With LDA, we obtain for Hf$_{3}$Ga$_{3}$Al$_{4}$Tl$_{2}$ (F222, #22) (remark: doubtful: it includes the strain energy of another functional's geometry) an energy of mixing from HfGaAl2 and HfGaTl2 in the I4/mmm structure of 10.85 meV/atom.